Simulation summary

PrZnSbO in P4/nmm was studied in r2SCAN+rVV10, where its LTC in the direction of easiest heat flow at 300 K from the phonon Boltzmann equation at the r2SCAN level equals 4.73 W m-1 K-1 and its increase in lattice thermal conductivity on isotopic purification at 300 K (dispersion-corrected r2SCAN) equals 0.51 %.
Rb₂HgSnTe₄ in I4̄2m was studied in DFT (r2SCAN), where its LTC in the direction of easiest heat flow at 300 K from the phonon Boltzmann equation at the r2SCAN level equals 0.84 W m-1 K-1.
Within r2SCAN+rVV10, GeAsSe in Pnna is found to have a LTC in the direction of easiest heat flow at 300 K from the phonon Boltzmann equation at the r2SCAN level of 5.25 W m-1 K-1.
Within DFT (r2SCAN), MgAl₂GeN₄ in Pmn2₁ (temperature: 300) is found to have a LTC in the direction of easiest heat flow at 300 K from the phonon Boltzmann equation at the r2SCAN level of 92.51 W m-1 K-1, an isotropic average of the lattice thermal conductivity tensor at 300 K without isotopic disorder (phonon Boltzmann equation, r2SCAN meta-GGA) of 98.76 W m-1 K-1, a four-phonon contribution to the total scattering rate of heat-carrying phonons at 300 K (BTE, r2SCAN) of 1.6 %, a phonon mean free path at which the normalized cumulative κL reaches 0.5 (BTE with r2SCAN, T = 300 K) of 348.2 nm, an a-axis lattice thermal conductivity at 300 K (r2SCAN, phonon BTE) of 92.40 W m-1 K-1 and a component of the lattice thermal conductivity tensor along b at 300 K (DFT-r2SCAN, BTE) of 84.60 W m-1 K-1.
LuZn₃GaO₆ in R3m was studied in DFT (r2SCAN), where its LTC in the direction of easiest heat flow at 300 K from the phonon Boltzmann equation at the r2SCAN level equals 23.38 W m-1 K-1 and its increase in κL from natural abundance to isotopically pure at 300 K in r2SCAN equals 3.05 %.
Zn₅OSe₄ in I4̄m2 was studied in DFT (r2SCAN), where its LTC in the direction of easiest heat flow at 300 K from the phonon Boltzmann equation at the r2SCAN level equals 6.77 W m-1 K-1.
Within DFT (r2SCAN), Cu₂Al₂TeS₃ in C2 is found to have a LTC in the direction of easiest heat flow at 300 K from the phonon Boltzmann equation at the r2SCAN level of 6.32 W m-1 K-1.
Within r2SCAN+rVV10, Gd₂Ni₂Cl in P6₃/mmc (temperature: 300) (remark: without scattering by electrons or spins; metallic, and in good metals electrons carry most of the heat; the lattice part leaves out scattering by electrons, so may be too high) is found to have a LTC in the direction of easiest heat flow at 300 K from the phonon Boltzmann equation at the r2SCAN level of 2.15 W m-1 K-1, an isotropic average of the lattice thermal conductivity tensor at 300 K without isotopic disorder (phonon Boltzmann equation, r2SCAN meta-GGA) of 1.65 W m-1 K-1, an a-axis lattice thermal conductivity at 300 K (r2SCAN, phonon BTE) of 2.15 W m-1 K-1, a component of the lattice thermal conductivity tensor along b at 300 K (DFT-r2SCAN, BTE) of 2.15 W m-1 K-1 and a κph ∥ c (300 K, BTE, r2SCAN) of 0.60 W m-1 K-1.